DFT results

According to r2SCAN + T-matrix and Boltzmann transport, the point defect F_P in zinc blende aluminium phosphide (F-43m, cubic) (q = 0, F displaced into an interstitial–vacancy-like geometry, n_def = 1 × 10²⁰ cm⁻³) (remark: this method missed its lab check) has a lattice thermal conductivity at 300 K (free paths limited by boundaries to 20 nm) of 9.88 W/(m K), a lattice thermal conductivity at 300 K (free paths limited by boundaries to 100 nm) of 17.7 W/(m K) and a lattice thermal conductivity at 300 K (free paths limited by boundaries to 1000 nm) of 28.2 W/(m K).

At the B2GP-PLYP-D3(BJ)//ωB97X-D3(BJ) level, the reaction WO2I2(g) + e⁻ → WOI2⁺(g) + O(g) + 2e⁻ (remark: not checked against measurements) shows a thermochemical threshold energy at 0 K of 15.26 eV.

According to transition-state theory on RPBE//r2SCAN+rVV10, the reaction O-SiH3* + H2O2 → O-SiH2(OH)* + H2O (oxidant's insertion; following O-H* + SiH3(NiPr2) → O-SiH3* + HNiPr2; the grafted Si is bonded to one O of the surface) on α-cristobalite SiO2(101) surface with a single-silanol density of 4.9 nm⁻² (in-plane supercell area 1.63 nm²) (remark: not checked against measurements) has a log10 of the rate constant of crossing the barrier in s⁻¹ (from an intermediate, 300 °C) of -3.3 and a log10 of the rate constant of crossing the barrier in s⁻¹ (from an intermediate, 400 °C) of -1.2.

According to rev-vdW-DF2, TiCl adsorbed on the Si-terminated TiSi(210) surface (b < c < a) has a net Bader charge on the adsorbate of 0.30 e, a work function change on adsorption (one adsorbate per 0.97 nm²) of -0.24 eV and a highest harmonic wavenumber of the adsorbate of 325 cm-1.

At the rev-vdW-DF2 level, CH3C(O)N adsorbed on Cu(111) shows a net Bader charge on the adsorbate of -0.93 e, a work function change on adsorption (one adsorbate per 0.9 nm²) of -0.35 eV and a highest harmonic wavenumber of the adsorbate of 3064 cm-1.

According to rev-vdW-DF2, an ordered monolayer of the phosphonic acid C12H11O3P (R-PO(OH)2 → RPO3H* + ½ H2, R = biphenyl-4-yl) on bare W(110) surface (coverage 4.04 molecules nm⁻², 2 per surface cell) (remark: this kind of calculation missed its lab check; such tilts were far too large) has a mean tilt of the tails from the surface normal of 14 degrees.

At the a collision-limit estimate on r2SCAN-D4//PBE0-D3(BJ) level, the gas-phase reaction SnCl → Sn + Cl (remark: not checked against measurements; spin-orbit coupling is treated only roughly) shows a log10 of an upper bound on the high-pressure rate constant in s⁻¹ (200 °C) of -27.0, a log10 of an upper bound on the high-pressure rate constant in s⁻¹ (300 °C) of -19.8 and a log10 of an upper bound on the high-pressure rate constant in s⁻¹ (400 °C) of -14.8.

At the LAK on r2SCAN geometries level, a Zn atom (bonded to 4 O; 3.55 Å from the defect) at an O vacancy (charge +2; the missing O was bonded to 1 In and 2 Ga; nearest metals In at 2.3 Å, Ga at 2.5 Å, Zn at 2.9 Å, Ga at 3.1 Å and Ga at 3.5 Å) in amorphous InGaZnO4 of low density (5.53 g/cm³) (remark: such values missed their lab check; a learned potential made the glass) shows a quadrupole coupling C_Q of ⁶⁷Zn of -12.2 MHz.

At the r2SCAN+rVV10 level, the HCl/α-Al2O3(0001) adsorption system (7.3 molecules nm⁻², initially clean surface) (1.37 nm² slab cell) (remark: a rebuilt layer, which a real surface needn't reach) shows a mean Bader charge before the modification (lifted surface Al bonded to 4 Cl of the added atoms) of 2.55 e and a mean Bader charge after the modification (lifted surface Al bonded to 4 Cl of the added atoms) of 2.47 e.

According to optB88-vdW//rev-vdW-DF2, H–H bond cleavage (H2* → 2 H*) on Mo(110) at a Cp precoverage of 1.7 per nm² (slab cell with a surface area of 1.75 nm²) (remark: not checked against measurements) has a reaction energy (each species adsorbed separately) of -0.97 eV.

At the r²SCAN level, an O atom (bonded to 3 In; to 3 In and 1 Zn without the defect; 2.95 Å from the defect) at an O vacancy holding two H (charge 0; as two H on metals; the missing O was bonded to 2 In and 1 Zn; nearest metals Zn at 1.9 Å, In at 2.0 Å, In at 2.1 Å, In at 3.1 Å and In at 3.4 Å) in amorphous In-Zn-O with In:Zn = 1:1 (remark: such values missed their lab check; a learned potential made the glass; includes a lasting rearrangement of the glass) shows a quadrupole coupling C_Q of ¹⁷O of 5.23 MHz and a field-gradient asymmetry η of 0.49.

At the r²SCAN level, a vacancy of O next to interstitial H in ZrSiO4 (I41/amd) (in its lowest form at each charge) (remark: not checked against measurements) shows a relaxation volume (charge -3, Fermi level at the valence band top) of 6.0 Å³, a relaxation volume (charge -3, Fermi level at the conduction band bottom) of -7.2 Å³, a slope of the formation energy with tensile biaxial strain in the (001) plane (charge -3, Fermi level at the valence band top) of -29 meV/%, a slope of the formation energy with tensile strain under uniaxial stress along [100] (charge -3, Fermi level at the valence band top, minimum over orientations) of -51 meV/% and a slope of the formation energy with tensile strain under uniaxial stress along [100] (charge -3, Fermi level at the valence band top, maximum over orientations) of 23 meV/%.